Simulation summary

According to ωB97X-D3(BJ), an intermediate of the gas-phase ligand exchange Ir(acac)(cod) + BH3 → IrH(cod) + BH2OC(CH3)(CHC(CH3)(O)) (singlet, with both the old and the new bonds; acac: acetylacetonate, cod: 1,5-cyclooctadiene) has an entropy change from the isolated reactants at 298 K and 1 bar of -153.5 J/(mol K), a r(Ir–B) for the extra bond linking the two reactants of 2.24 angstrom, a Mayer bond order of the extra iridium–boron bond connecting the two reactant fragments of 0.26, a r(Ir–H) for the extra bond linking the two reactants of 1.87 angstrom, a Mayer bond order of the extra iridium–hydrogen bond connecting the two reactant fragments of 0.26 and a total Hirshfeld charge of the reactant 1 fragment of 0.16 e.

According to ωB97X-D3(BJ), the reactant complex (RC) for the ligand-exchange reaction RhCl(CO)₂ + SiH₃N(CH₃)₂ → Rh(N(CH₃)₂)(CO)₂ + SiH₃Cl in the gas phase (spin singlet) has an entropy change from the isolated reactants at 298 K and 1 bar of -200.0 J/(mol K) and a total Hirshfeld charge of the reactant 1 fragment of -0.14 e.